Relaxed structures from a DFT study of Mn on Ga's site at the Ga core of the Lomer edge dislocation in GaAs (F-43m)

They can include metastable forms and reference structures, such as a clean host or a free molecule. Learned potentials proposed many of the starting structures, and made any amorphous part.

The defect in the dipole's cell (As280Ga279Mn, charge +2, net moment 4 μB), relaxed in r2SCAN:
560
Lattice="19.9079 -20.1493 -2.0116 19.9108 20.1493 1.9971 0 0 16.0337" pbc="T T T"
Ga 19.948 -18.001 -0.007
As 22.043 -16.56 -0.008
As 18.073 -16.51 -0.008
Ga 24.435 -12.279 -0.009
Ga 20.444 -12.248 -0.009
Ga 16.551 -12.143 -0.008
Ga 12.636 -11.982 -0.007
As 26.509 -10.874 -0.009
As 18.535 -10.753 -0.008
As 22.457 -10.812 -0.01
As 10.618 -10.677 -0.006
As 14.642 -10.68 -0.008
Ga 8.61 -6.708 -0.004
Ga 12.634 -6.695 -0.008
Ga 16.523 -6.56 -0.008
Ga 20.379 -6.477 -0.009
Ga 24.386 -6.467 -0.01
Ga 28.472 -6.373 -0.01
Ga 32.582 -6.375 -0.011
As 10.619 -5.419 -0.005
As 6.723 -5.234 -0.002
As 14.519 -5.214 -0.01
As 18.372 -5.031 -0.009
As 22.327 -5.029 -0.008
As 26.362 -4.973 -0.01
As 34.693 -4.974 -0.012
As 30.528 -4.852 -0.011
Ga 8.791 -1.464 -0.003
Ga 12.433 -1.428 -0.007
Ga 5.478 -0.837 -0.002
Mn 15.542 -0.801 -0.006
Ga 19.687 -0.759 -0.006
Ga 1.521 -0.748 -0.001
Ga 23.731 -0.702 -0.008
Ga 37.318 -0.699 -0.014
Ga 27.823 -0.621 -0.01
Ga 33.231 -0.62 -0.013
As 19.55 -19.401 1.997
Ga 18.293 -15.095 1.996
Ga 22.257 -15.136 1.997
As 20.328 -13.67 1.995
As 24.344 -13.731 1.996
As 16.478 -13.518 1.997
Ga 18.541 -9.36 1.996
Ga 22.463 -9.367 1.994
Ga 26.503 -9.385 1.996
Ga 30.525 -9.392 1.995
Ga 10.619 -9.338 1.997
Ga 14.641 -9.34 1.998
As 8.604 -8.03 2.006
As 12.634 -8.024 2
As 16.585 -7.931 1.995
As 20.48 -7.901 1.995
As 24.468 -7.926 1.995
As 28.513 -7.869 1.994
Ga 10.627 -4.095 1.975
Ga 6.8 -3.894 2.013
Ga 14.47 -3.856 2
Ga 18.18 -3.643 2.02
Ga 22.144 -3.6 1.996
Ga 26.229 -3.519 1.994
Ga 34.828 -3.52 1.992
Ga 30.529 -3.359 1.993
As 5.109 -2.216 2.014
As 16.184 -2.191 1.989
As 20.062 -2.156 2
As 24.067 -2.118 1.996
As 36.99 -2.117 1.991
As 28.229 -2.022 1.994
As 32.828 -2.022 1.992
Ga 4.054 2.109 2.013
Ga 17.15 2.067 1.991
Ga 21.184 2.136 1.995
Ga 25.128 2.202 1.996
Ga 35.923 2.206 1.99
Ga 28.793 2.681 1.993
Ga 32.26 2.683 1.992
As 10.584 3.168 2.026
As 6.242 3.483 2.005
As 14.963 3.463 2.004
As 19.078 3.563 1.995
As 23.062 3.63 1.997
As 26.768 3.932 1.993
As 34.282 3.934 1.991
As 30.526 4.279 1.992
Ga 8.598 7.74 2.005
Ga 12.626 7.731 2.004
Ga 16.701 7.86 1.999
Ga 20.692 7.889 1.997
Ga 24.59 8 1.995
Ga 28.51 8.166 1.993
As 10.615 9.254 2.002
As 14.627 9.266 2
As 18.682 9.329 1.999
As 22.603 9.386 1.996
As 26.5 9.465 1.994
Ga 24.626 13.573 1.996
Ga 16.759 13.678 1.999
Ga 20.761 13.664 1.998
As 18.819 15.12 1.998
As 22.778 15.106 1.997
As 8.81 -2.566 2.092
As 12.439 -2.561 2.084
Ga 8.199 1.955 2.056
Ga 12.955 1.973 2.061
Ga 19.948 -18.001 4.001
As 22.042 -16.561 4
As 18.072 -16.51 4
Ga 24.434 -12.277 4
Ga 20.444 -12.248 4
Ga 16.551 -12.144 4.001
Ga 12.635 -11.981 4.002
As 26.508 -10.872 4.001
As 18.534 -10.753 4
As 22.456 -10.811 3.999
As 10.618 -10.675 4.002
As 14.642 -10.681 4.002
Ga 8.629 -6.687 4.006
Ga 12.608 -6.678 3.997
Ga 16.517 -6.568 4.001
Ga 20.389 -6.488 4.005
Ga 24.386 -6.467 3.999
Ga 28.472 -6.372 3.998
Ga 32.582 -6.374 3.997
As 10.617 -5.37 4.012
As 6.721 -5.239 4.021
As 14.517 -5.223 4.007
As 18.379 -5.053 4.013
As 22.328 -5.028 4.001
As 26.362 -4.972 3.999
As 34.694 -4.974 3.997
As 30.528 -4.851 3.998
Ga 15.714 -0.858 4.004
Ga 5.534 -0.817 4.019
Ga 1.53 -0.742 4.01
Ga 19.701 -0.747 4
Ga 23.735 -0.7 4
Ga 37.319 -0.698 3.995
Ga 27.824 -0.621 3.998
Ga 33.232 -0.62 3.996
As 7.732 0.544 4.021
As 13.506 0.543 4.005
As 3.669 0.702 4.01
As 17.56 0.694 4.011
As 21.591 0.744 4.002
As 25.627 0.818 4
As 35.428 0.82 3.994
As 29.285 1.345 3.997
As 31.771 1.346 3.996
Ga 10.599 4.682 4.032
Ga 6.402 4.927 4.013
Ga 14.821 4.914 4.005
Ga 18.871 4.995 4.001
Ga 22.846 5.045 4.001
Ga 26.679 5.302 3.998
Ga 34.375 5.305 3.995
Ga 30.527 5.577 3.996
As 8.57 6.24 4.014
As 12.647 6.226 4.01
As 16.789 6.408 4.004
As 20.806 6.463 4
As 24.662 6.625 3.999
As 28.516 6.836 3.997
As 32.537 6.837 3.995
Ga 14.638 10.758 4.005
Ga 18.679 10.775 4.003
Ga 22.6 10.779 4
Ga 26.505 10.804 4
As 16.676 12.218 4.004
As 20.664 12.243 4.002
As 24.558 12.208 4
As 12.631 12.278 4.005
Ga 19.004 16.549 4.003
Ga 22.962 16.511 4.004
As 21.088 18.001 4.003
Ga 9.406 -1.181 4.06
Ga 11.837 -1.183 4.055
As 19.552 -19.402 6.005
Ga 18.293 -15.095 6.005
Ga 22.258 -15.137 6.004
As 20.328 -13.671 6.003
As 24.346 -13.733 6.002
As 16.478 -13.518 6.006
Ga 18.539 -9.362 6.004
Ga 22.465 -9.37 6.005
Ga 26.501 -9.382 6.003
Ga 30.526 -9.39 6.002
Ga 10.618 -9.333 6.005
Ga 14.633 -9.336 6.004
As 8.606 -8.021 6.012
As 12.63 -8.015 6.004
As 16.582 -7.934 6.006
As 20.481 -7.907 6.007
As 24.466 -7.924 6.003
As 28.513 -7.868 6.002
Ga 10.614 -4.027 6.014
Ga 6.832 -3.858 6.014
Ga 14.399 -3.859 6.008
Ga 18.176 -3.632 6.008
Ga 22.139 -3.598 6.004
Ga 26.227 -3.518 6.003
Ga 34.828 -3.519 6.001
Ga 30.528 -3.359 6.002
As 8.789 -2.515 6.016
As 12.443 -2.516 6.015
As 5.11 -2.213 6.016
As 16.124 -2.216 6.023
As 20.056 -2.148 6.007
As 24.064 -2.117 6.004
As 36.99 -2.116 5.999
As 28.227 -2.022 6.003
As 32.828 -2.022 6
Ga 8.188 1.936 6.024
Ga 13.048 1.921 6.013
Ga 4.052 2.107 6.015
Ga 17.176 2.099 6.01
Ga 21.192 2.142 6.006
Ga 25.132 2.203 6.005
Ga 35.923 2.206 5.998
Ga 28.795 2.682 6.001
Ga 32.261 2.682 6
As 10.613 3.123 6.012
As 6.239 3.477 6.012
As 14.99 3.471 6.011
As 19.096 3.581 6.009
As 23.069 3.634 6.007
As 26.771 3.932 6.002
As 34.283 3.934 5.999
As 30.527 4.279 6
Ga 8.596 7.741 6.016
Ga 12.63 7.732 6.012
Ga 16.703 7.863 6.009
Ga 20.693 7.889 6.005
Ga 24.591 7.999 6.004
Ga 28.511 8.168 6.001
As 10.616 9.254 6.011
As 14.629 9.269 6.01
As 18.684 9.33 6.008
As 22.604 9.387 6.005
As 26.501 9.464 6.005
Ga 24.627 13.572 6.006
Ga 16.76 13.678 6.008
Ga 20.762 13.665 6.007
As 18.82 15.12 6.007
As 22.778 15.105 6.009
Ga 19.948 -18.001 8.008
As 22.042 -16.561 8.008
As 18.073 -16.51 8.009
Ga 24.436 -12.28 8.006
Ga 20.444 -12.249 8.007
Ga 16.549 -12.143 8.009
Ga 12.634 -11.981 8.01
As 26.509 -10.873 8.004
As 18.534 -10.754 8.008
As 22.458 -10.815 8.007
As 10.619 -10.672 8.01
As 14.64 -10.679 8.009
Ga 8.628 -6.676 8.013
Ga 12.6 -6.677 8.008
Ga 16.507 -6.564 8.008
Ga 20.382 -6.482 8.008
Ga 24.384 -6.466 8.007
Ga 28.471 -6.372 8.006
Ga 32.582 -6.374 8.006
As 10.615 -5.365 8.013
As 6.724 -5.225 8.014
As 14.506 -5.227 8.008
As 18.367 -5.044 8.009
As 22.324 -5.026 8.009
As 26.36 -4.972 8.007
As 34.694 -4.974 8.005
As 30.527 -4.851 8.006
Ga 9.399 -1.224 8.014
Ga 11.833 -1.228 8.014
Ga 5.546 -0.812 8.015
Ga 15.684 -0.815 8.011
Ga 1.534 -0.741 8.016
Ga 19.697 -0.745 8.011
Ga 23.733 -0.699 8.009
Ga 37.32 -0.698 8.003
Ga 27.824 -0.62 8.007
Ga 33.232 -0.62 8.004
As 7.748 0.537 8.014
As 13.484 0.534 8.013
As 3.672 0.7 8.016
As 17.559 0.697 8.013
As 21.589 0.744 8.01
As 25.626 0.818 8.009
As 35.429 0.82 8.002
As 29.285 1.345 8.005
As 31.771 1.346 8.004
Ga 10.613 4.654 8.014
Ga 6.404 4.925 8.014
Ga 14.824 4.916 8.013
Ga 18.878 5.005 8.013
Ga 22.849 5.048 8.011
Ga 26.681 5.304 8.006
Ga 34.375 5.305 8.003
Ga 30.528 5.577 8.004
As 8.58 6.227 8.014
As 12.649 6.222 8.014
As 16.791 6.41 8.014
As 20.811 6.469 8.013
As 24.664 6.627 8.009
As 28.518 6.837 8.005
As 32.537 6.837 8.003
Ga 14.64 10.759 8.013
Ga 18.681 10.775 8.013
Ga 22.601 10.779 8.011
Ga 26.51 10.81 8.007
As 16.677 12.219 8.013
As 20.666 12.243 8.012
As 24.558 12.209 8.012
As 12.632 12.279 8.013
Ga 22.969 16.521 8.011
Ga 19.005 16.551 8.011
As 21.088 18.002 8.01
As 19.55 -19.401 10.013
Ga 18.292 -15.095 10.012
Ga 22.257 -15.136 10.011
As 20.328 -13.67 10.012
As 24.344 -13.732 10.011
As 16.477 -13.518 10.013
Ga 18.54 -9.363 10.012
Ga 22.465 -9.371 10.01
Ga 26.503 -9.385 10.01
Ga 30.525 -9.392 10.009
Ga 10.617 -9.334 10.015
Ga 14.633 -9.336 10.013
As 8.607 -8.021 10.015
As 12.629 -8.017 10.013
As 16.583 -7.936 10.01
As 20.482 -7.907 10.009
As 24.468 -7.926 10.011
As 28.513 -7.869 10.01
Ga 10.615 -4.027 10.012
Ga 6.832 -3.858 10.014
Ga 14.4 -3.861 10.007
Ga 18.175 -3.633 10.01
Ga 22.139 -3.598 10.013
Ga 26.227 -3.518 10.011
Ga 34.828 -3.519 10.009
Ga 30.528 -3.359 10.01
As 8.789 -2.514 10.011
As 12.444 -2.516 10.012
As 5.111 -2.213 10.015
As 16.124 -2.217 9.998
As 20.055 -2.148 10.015
As 24.063 -2.117 10.012
As 36.989 -2.117 10.007
As 28.227 -2.022 10.011
As 32.828 -2.022 10.009
Ga 8.188 1.937 10.005
Ga 13.047 1.921 10.013
Ga 4.052 2.107 10.016
Ga 17.175 2.097 10.016
Ga 21.192 2.141 10.015
Ga 25.132 2.203 10.013
Ga 35.923 2.207 10.006
Ga 28.795 2.682 10.009
Ga 32.261 2.682 10.009
As 10.612 3.123 10.015
As 6.239 3.478 10.016
As 14.989 3.471 10.018
As 19.096 3.579 10.019
As 23.069 3.633 10.015
As 26.771 3.933 10.01
As 34.283 3.934 10.008
As 30.527 4.279 10.009
Ga 8.597 7.741 10.011
Ga 12.63 7.732 10.015
Ga 16.703 7.863 10.018
Ga 20.693 7.888 10.02
Ga 24.592 8.002 10.013
Ga 28.512 8.17 10.009
As 10.616 9.254 10.016
As 14.629 9.268 10.017
As 18.684 9.33 10.018
As 22.604 9.386 10.017
As 26.502 9.467 10.012
Ga 24.636 13.583 10.013
Ga 16.761 13.679 10.017
Ga 20.765 13.667 10.015
As 18.82 15.12 10.015
As 22.78 15.108 10.014
Ga 19.948 -18.002 12.016
As 22.043 -16.56 12.016
As 18.072 -16.51 12.017
Ga 24.435 -12.279 12.015
Ga 20.444 -12.248 12.017
Ga 16.551 -12.144 12.017
Ga 12.634 -11.981 12.019
As 26.509 -10.874 12.014
As 18.535 -10.753 12.018
As 22.457 -10.812 12.016
As 10.617 -10.675 12.019
As 14.642 -10.681 12.016
Ga 8.63 -6.686 12.02
Ga 12.607 -6.68 12.019
Ga 16.518 -6.571 12.014
Ga 20.389 -6.489 12.011
Ga 24.387 -6.467 12.015
Ga 28.472 -6.373 12.015
Ga 32.582 -6.375 12.014
As 10.618 -5.369 12.013
As 6.722 -5.238 12.008
As 14.517 -5.231 12.005
As 18.379 -5.055 12.004
As 22.328 -5.029 12.016
As 26.362 -4.972 12.015
As 34.693 -4.974 12.013
As 30.528 -4.852 12.014
Ga 9.407 -1.18 11.966
Ga 11.837 -1.184 11.971
Ga 15.712 -0.864 12.018
Ga 5.534 -0.817 12.011
Ga 1.53 -0.742 12.022
Ga 19.7 -0.748 12.022
Ga 23.735 -0.701 12.017
Ga 37.319 -0.698 12.011
Ga 27.824 -0.621 12.015
Ga 33.231 -0.62 12.013
As 7.732 0.544 12.008
As 13.507 0.543 12.021
As 3.669 0.702 12.021
As 17.558 0.691 12.018
As 21.59 0.743 12.019
As 25.626 0.817 12.017
As 35.428 0.82 12.011
As 29.284 1.345 12.014
As 31.771 1.346 12.013
Ga 10.598 4.682 11.995
Ga 6.402 4.926 12.016
Ga 14.82 4.913 12.022
Ga 18.869 4.992 12.027
Ga 22.846 5.044 12.02
Ga 26.679 5.303 12.014
Ga 34.374 5.305 12.012
Ga 30.527 5.577 12.013
As 8.57 6.24 12.014
As 12.647 6.226 12.018
As 16.788 6.407 12.023
As 20.805 6.461 12.027
As 24.662 6.625 12.017
As 28.517 6.837 12.013
As 32.537 6.837 12.012
Ga 14.639 10.758 12.021
Ga 18.68 10.776 12.022
Ga 22.602 10.781 12.019
Ga 26.51 10.811 12.016
As 16.676 12.219 12.021
As 20.665 12.243 12.019
As 24.559 12.21 12.015
As 12.631 12.278 12.021
Ga 22.969 16.521 12.016
Ga 19.005 16.551 12.019
As 21.088 18.002 12.017
As 8.81 -2.564 13.935
As 12.445 -2.563 13.939
As 19.548 -19.4 14.022
Ga 18.293 -15.095 14.021
Ga 22.258 -15.137 14.021
As 20.329 -13.671 14.021
As 24.346 -13.733 14.02
As 16.478 -13.518 14.022
Ga 18.541 -9.36 14.022
Ga 22.463 -9.367 14.02
Ga 26.503 -9.385 14.019
Ga 30.524 -9.392 14.019
Ga 10.619 -9.338 14.025
Ga 14.641 -9.339 14.02
As 8.603 -8.03 14.02
As 12.634 -8.024 14.019
As 16.585 -7.932 14.023
As 20.48 -7.901 14.022
As 24.468 -7.926 14.019
As 28.513 -7.869 14.019
Ga 10.629 -4.093 14.049
Ga 6.802 -3.894 14.015
Ga 14.472 -3.864 14.006
Ga 18.176 -3.643 13.996
Ga 22.143 -3.6 14.02
Ga 26.228 -3.519 14.02
Ga 34.828 -3.52 14.017
Ga 30.528 -3.36 14.018
As 5.11 -2.216 14.016
As 16.179 -2.196 14.037
As 20.059 -2.157 14.021
As 24.066 -2.118 14.021
As 36.99 -2.117 14.015
As 28.228 -2.022 14.019
As 32.828 -2.022 14.017
Ga 8.199 1.955 13.974
Ga 12.954 1.972 13.964
Ga 4.054 2.109 14.019
Ga 17.143 2.061 14.037
Ga 21.183 2.135 14.025
Ga 25.128 2.202 14.021
Ga 35.923 2.206 14.015
Ga 28.793 2.681 14.018
Ga 32.26 2.682 14.017
As 10.583 3.168 14.002
As 6.242 3.482 14.024
As 14.961 3.463 14.025
As 19.074 3.557 14.034
As 23.062 3.63 14.024
As 26.768 3.932 14.018
As 34.282 3.934 14.016
As 30.525 4.279 14.017
Ga 8.598 7.74 14.022
Ga 12.626 7.731 14.023
Ga 16.701 7.86 14.027
Ga 20.692 7.89 14.026
Ga 24.59 8 14.02
Ga 28.51 8.168 14.018
As 10.615 9.254 14.025
As 14.627 9.266 14.026
As 18.682 9.329 14.026
As 22.604 9.387 14.023
As 26.5 9.464 14.018
Ga 24.628 13.574 14.02
Ga 16.759 13.678 14.025
Ga 20.762 13.666 14.023
As 18.819 15.12 14.022
As 22.779 15.106 14.018
As 7.713 0.625 16.032
As 17.534 0.639 16.036
As 3.654 0.716 16.032
As 13.394 0.711 16.031
As 21.581 0.735 16.027
As 25.623 0.817 16.025
As 35.427 0.82 16.019
As 29.283 1.345 16.022
As 31.769 1.346 16.021
Ga 10.601 4.677 16.03
Ga 6.405 4.926 16.031
Ga 14.811 4.907 16.031
Ga 18.868 4.993 16.03
Ga 22.845 5.045 16.027
Ga 26.678 5.302 16.023
Ga 34.375 5.305 16.02
Ga 30.527 5.577 16.021
As 8.573 6.237 16.031
As 12.644 6.226 16.03
As 16.783 6.402 16.03
As 20.803 6.462 16.029
As 24.661 6.625 16.024
As 28.516 6.836 16.022
As 32.537 6.837 16.02
Ga 14.638 10.757 16.03
Ga 18.679 10.775 16.029
Ga 22.6 10.78 16.027
Ga 26.505 10.804 16.022
As 16.675 12.218 16.029
As 20.664 12.243 16.027
As 24.558 12.209 16.025
As 12.631 12.278 16.03
Ga 19.004 16.549 16.027
Ga 22.963 16.511 16.023
As 21.089 18.001 16.024
